Computed values

Q: What does transition-state theory on rev-vdW-DF2//r2SCAN+rVV10 (no better than guessing on published processes) give for the initial uptake of (1,3-cyclohexadiene)(p-cymene)ruthenium after the inhibitor acetylacetone (enol) (100 Pa; a full layer wherever it stays) on clean Ru(0001) surface versus an a-SiO2 surface with 4.1 OH groups per nm² (precursor gas at 10 Pa) (remark: this method missed its lab check on sticking probabilities; first steps on ideal surfaces, not a film's selectivity; one patch of a glass that a learned potential made; the limits are for a further step that takes 1 s or no time; the slab has a lower form; this approach missed its lab check on selectivity; uptake on Ru(0001) is rough; uptake on SiO2 may be too low)?
A: The lower bound on log10 of the ratio of uptake rates, Ru(0001) to SiO2, at 150 °C is -15.4, the lower bound on log10 of the ratio of uptake rates, Ru(0001) to SiO2, at 250 °C is -12.4, the lower bound on log10 of the ratio of uptake rates, Ru(0001) to SiO2, at 350 °C is -10.3, the log10(uptake rate on Ru(0001) / uptake rate on SiO2) at 150 °C, upper limit is -8.6, the log10(uptake rate on Ru(0001) / uptake rate on SiO2) at 250 °C, upper limit is -4.4 and the log10(uptake rate on Ru(0001) / uptake rate on SiO2) at 350 °C, upper limit is -2.3.